Calculated properties

[PBE+D3(BJ)] PS3Zn (C2/m, monoclinic), two-dimensional structure, thickness 1 layer: electron affinity = 3.73 eV
[PBE] (100) HfO4Sn surface (Cmmm, orthorhombic), d_slab = 6.7 Å: electron affinity = 5.85 eV
[PBEsol] (11-20) Al4As2GaP3 surface (R3m, rhombohedral), d_slab = 3.9 Å: electron affinity = 3.81 eV
[PBEsol] (11-20) wurtzite SeZn surface (P63mc, hexagonal), d_slab = 8.1 Å: electron affinity = 3.59 eV; vs experiment: SeZn (F-43m): electron affinity 4.09 eV (300 K)